iron sesquioxide in R-3c, F_O, dopant: F, 16.7%
functional: DFT-r2SCAN
remark: doubtful
density of states within about 0.4 eV of the Fermi level: 0.322 states/eV per atom
spin polarisation near the Fermi level: -98.77 %
largest spin moment on one atom: 3.943 μB

ZnRuBa2N in P4/mmm, F_N, substituted fraction x = 1/6
functional: DFT-PBEsol
density of states within about 0.4 eV of the Fermi level: 0.535 states/eV per atom

Sn2LaBa3O9 in P-3m1, La_Ba^0 (site 2 of 2), 30-atom simulation cell
functional: HISS
density of states within about 0.4 eV of the Fermi level: 0.499 states/eV per atom

TiHf2CN2 in P-3m1, V_Hf^0, 24-atom simulation cell
functional: DFT-r2SCAN
density of states within about 0.4 eV of the Fermi level: 0.260 states/eV per atom

Pt5MgP in P4/mmm, S_P, substituted fraction x = 1/4
functional: DFT-PBEsol
density of states within about 0.4 eV of the Fermi level: 0.380 states/eV per atom

SnCdCu2SeTe3 in Cm, P_Te (site 2 of 2), dopant: P, 16.7%
functional: DFT-PBEsol
density of states within about 0.4 eV of the Fermi level: 0.367 states/eV per atom

Ni4La2MgGe3 in P-4m2, V_Ge^0 (4-fold site), 30-atom simulation cell
functional: DFT-PBEsol
density of states within about 0.4 eV of the Fermi level: 0.759 states/eV per atom

In2Pt in Fm-3m
functional: MS2
density of states within about 0.4 eV of the Fermi level: 0.372 states/eV per atom

tantalum disilicide in P3212, Co_Ta, substituted fraction x = 1/9
functional: DFT-r2SCAN
density of states within about 0.4 eV of the Fermi level: 0.302 states/eV per atom

Bi2Sb3GaTe9 in Cm
functional: DFT (LDA)
density of states within about 0.4 eV of the Fermi level: 0.201 states/eV per atom

Bi2Ca4Sb in I-42d, Sb_Bi^0, 28-atom simulation cell
functional: vdW-DF-cx
density of states within about 0.4 eV of the Fermi level: 0.614 states/eV per atom

L21 InAu2Zr, V_In^0, 32-atom simulation cell
functional: DFT-HSE06
density of states within about 0.4 eV of the Fermi level: 0.286 states/eV per atom

IrPt2Ni3Al6 in P4mm
functional: DFT-r2SCAN
remark: doubtful: a reported test of magnetic order or of stability may not show what is said of it
density of states within about 0.4 eV of the Fermi level: 0.378 states/eV per atom

Sn2Cu in Fm-3m, Pb_Sn, substituted fraction x = 1/16
functional: DFT (LDA)
remark: doubtful
density of states within about 0.4 eV of the Fermi level: 0.473 states/eV per atom

Hf2Ge in P-62m, H_i^0, 27-atom simulation cell
functional: DFT-HSE06
density of states within about 0.4 eV of the Fermi level: 0.294 states/eV per atom

tricopper silicide in C2/m, C_i^0, 32-atom simulation cell
functional: r2SCAN+rVV10
density of states within about 0.4 eV of the Fermi level: 0.257 states/eV per atom